Simulation summary

DFT-PBEsol gives monoclinic NbLuO₄ (space group C2/m) (using the GaNbO₄ cell parameters) a calculated Eg of 3.33 eV.
DFT-PBEsol predicts that orthorhombic GaCsH₂ (space group Cmcm) has an electron effective mass m* of 0.14 m0.
DD-r2SCANH gives triclinic Nb₂O₂I₃Br (space group P1) a calculated Eg of 1.96 eV.
DFT-PBEsol predicts that monoclinic Ca₂Ge₂PAs₃ (space group C2) has a crystallographic density Dx of 4.136 g/cm^3, a mean distance to the closest neighbouring atom of 2.479 Å, a lattice parameter along the a axis of 10.52 Å, a unit cell dimension b of 6.855 Å, a unit-cell edge length c of 6.866 Å and a conventional unit-cell parameter β of 128.7 °.
DFT-PBEsol gives tetragonal Pt₃Fe₂ (space group I4/mmm) a magnetization M of 1.36 μB per atom.
r2SCAN+SOC gives rhombohedral Al₂B₃P₄Sb (space group R3m) a heat of formation of -0.19 eV atom⁻¹.
DFT-r2SCAN predicts that tetragonal Zr₃GeO₈ (space group I-42m) (under biaxial strain of +1% in the (110) plane) has a static relative permittivity of 23.4.
DFT-r2SCAN gives orthorhombic AlGa₄Sb₅ (space group Imm2) a heat of formation of -0.24 eV atom⁻¹.
DFT-r2SCAN gives trigonal Al₂Pt₃PdZr₂ (space group P3m1) a crystallographic density Dx of 11.24 g/cm^3, a mean distance to the closest neighbouring atom of 2.640 Å, a lattice parameter along the a axis of 4.274 Å, a unit-cell edge length c of 8.667 Å and an average nearest-neighbor distance at the 11-coordinate Pt site of 2.790 Å.
DFT-r2SCAN predicts that AgBiOTe (space group P4/nmm) (+0.75% shear strain between [001] and [110]) has an E(ε) − E(0) of 0.076 meV per atom and a shear stress of 0.177 GPa.
DFT-PBEsol predicts that orthorhombic Ir₅W₃ (space group Amm2) has a heat of formation of -0.33 eV atom⁻¹.
DFT-PBEsol predicts that tetragonal Ru₄ZrSi₃ (space group P4/mmm) has a second-order elastic constant C33 of 394.6 GPa, a second-order elastic constant C44 of 74.30 GPa, a Hill-averaged Poisson ratio of 0.328, a longitudinal acoustic velocity (polycrystalline average) of 6.580 km/s, a polycrystalline transverse sound velocity of 3.331 km/s and a θD^el of 468.2 K.
DFT-r2SCAN gives TiS (space group P63/mmc) (-1.6% biaxial strain in the (10-10) plane) (remark: doubtful: the average over energy may be far from the value at the Fermi level itself, and can even change the other way) an electronic density of states near the Fermi level (within about 0.2 eV) of 0.619 states/eV per atom.
DFT-r2SCAN predicts that hexagonal Sn₂CGe (space group P6₃mc) (under biaxial strain of -1.2% in the (10-10) plane) has a minimum optical phonon frequency ω_min at the Γ point (imaginary modes negative) of 38.24 cm⁻¹.
DFT-r2SCAN predicts that Rh10SnPb (space group C2/m) has an electronic density of states near the Fermi level (within about 0.4 eV) of 1.182 states/eV per atom, a highest zone-center phonon frequency of the computed cell of 223.8 cm⁻¹ and an energy of mixing ΔE_mix (reference states: Rh₅Sn and Rh₅Pb, both in space group Cmmm) of 2.289 meV per atom.
r2SCAN+D3(BJ) predicts that tetragonal HgMgSi₂As₄ (space group I-4) has an electron effective mass m* of 0.11 m0.
As measured, RuBr3 (phase not stated) has a density of 5.42 g/cm³. r2SCAN+rVV10 gives monoclinic RuBr₃ (space group C2/m) a crystallographic density Dx of 5.484 g/cm^3, a mean distance to the closest neighbouring atom of 2.497 Å, a lattice parameter along the a axis of 6.309 Å, a unit cell dimension b of 10.76 Å, a unit-cell edge length c of 6.430 Å and a conventional unit-cell parameter β of 108.9 °.
In experiments on unstrained Mg2SiO4 (forsterite, Pnma), the refractive index is 1.63 (at 589 nm, anisotropic crystal). DFT-r2SCAN predicts that trigonal Mg₂SiO₄ (space group P-3m1) ([11-20] axis strained uniaxially by +3.6%) has a minimum optical phonon frequency ω_min at the Γ point (imaginary modes negative) of 149.7 cm⁻¹, an average high-frequency dielectric constant of 2.702 and a directionally averaged long-wavelength refractive index of 1.644.
DFT-PBEsol predicts that hexagonal VMoP (space group P-62m) has a V/N of 12.9 Å³/atom.
WC gives rhombohedral Na₂KSb (space group R3m) (remark: doubtful: it includes the strain energy of another functional's geometry) a heat of formation of -0.39 eV atom⁻¹.
DFT-HSE06 predicts that trigonal GaNaSe₂ (space group P-3m1) has a heat of formation of -0.84 eV atom⁻¹.
RPA@r2SCAN predicts that tetragonal Ni₂TaSi₃ (space group P-4m2) has a heat of formation of -0.24 eV atom⁻¹.
DFT-r2SCAN gives Ga2Al3P5 (space group R3m) (at 2 GPa) (remark: without LO-TO splitting) an ω_max(Γ) of 483 cm⁻¹.
DFT-HSE06 gives CsRbV2N4 (space group F-43m) (-1% uniaxial strain along [110]) a minimum optical phonon frequency ω_min at the Γ point (imaginary modes negative) of 73.88 cm⁻¹.